First-principles data

We ran GAM on Ta4MoFe3 (No. 139) (remark: doubtful: it includes the strain energy of another functional's geometry) and found that its heat of formation is 0.06 eV atom⁻¹.
When Cd2Hg3Te5 (No. 119) is calculated with r2SCANh, the theoretical VBM–CBM gap is 0.43 eV.
When Na3CaYS4 (No. 215) (in the unit cell of Na3CaYSe4) is calculated with PBEsol (remark: without LO-TO splitting), the highest-frequency Γ mode without LO–TO splitting is 257 cm⁻¹.
When Ca2H3Br (P-3m1) (+1.6% uniaxial strain along [0001]) is calculated with HSE06+BSE, the BSE refractive index at 589 nm is 2.403.
We ran PBEsol on YScTl2Se4 (No. 2) (ordered P-1 structure) (remark: doubtful) and found that its conduction-band effective mass is 0.81 m_e.
When Y6WS12 (R-3) (-1.6% biaxial strain in the (0001) plane) is calculated with HSE06, the theoretical VBM–CBM gap is 1.25 eV.
We ran r2SCAN on La2LuScO6 (No. 187) and found that its heat of formation is -3.51 eV atom⁻¹.
We ran PBEsol+DMFT on H4MnAs3NS6 (No. 146) ((0001) biaxial strain, ε = +1.5%) and found that its largest long-lived d-shell local moment in the paramagnetic state is 4.816 Bohr magnetons and its largest instantaneous d-electron local moment is 4.835 Bohr magnetons.